Computed values

According to PBE, shandite-type Ni3In2S2 has a cell volume per atom of 17 Å³/atom. At the PET-OMat-S (machine-learned potential) level, FePtNi2 (No. 51) ([100] axis strained uniaxially by +2.4%) shows a cell volume per atom of 13 Å³/atom.